Simulation summary

When palladium substituting for titanium in rutile TiO₂ (No. 136) (charge +2, spin 1, about Cs symmetry, nucleus: Ti with 6 O at 1.82 to 2.18 Å, 2.18 Å from the atom with the most spin, mean of 2 alike) is calculated with PBEsol on HSE06 geometries (remark: not checked against measurements; a lower, rearranged state exists), the e²qQ/h of ⁴⁷Ti is -13.0 MHz.